tetragonal AlAgSiSe₄ [I4̄]
functional: vdW-DF3-opt1
mean atomic volume: 24.0 Å^3/atom

orthorhombic ZrSr₂O₄ [Pbam]
functional: r²SCAN
mean atomic volume: 15.0 Å^3/atom

SrB2ZrS3O3 [P1]
functional: r2SCAN+rVV10
mean atomic volume: 16.4 Å^3/atom

Au2ZrAl [P4/mmm]
functional: optB86b-vdW
mean atomic volume: 17.7 Å^3/atom

cubic RhGe₂ [Fm3̄m]
functional: WC
mean atomic volume: 17.0 Å^3/atom

ZnGa2O4 [Imma]
functional: GFN1-xTB (tight binding)
mean atomic volume: 11.3 Å^3/atom

rhombohedral HgGeF₆ [R3̄]
functional: DFT-LDA
mean atomic volume: 12.2 Å^3/atom

monoclinic Sn₃HfO₈ [C2/m]
functional: r²SCAN
mean atomic volume: 12.2 Å^3/atom